We ran PBEsol ΔSCF on r2SCAN+rVV10 geometries on an S atom (bonded to H and C, and to Hf of the surface) of intact adsorbed EtSH on amorphous HfO₂ bearing 6.7 fluorine atoms per square nanometer (0.84 nm⁻² coverage) (remark: not checked against measurements; one small patch, and a learned potential made the glass; the surface is metastable, as it has a lower form) and found that its core-level S 2p3/2 binding-energy shift (relative to S bonded to H and C in gaseous EtSH) is 0.37 eV.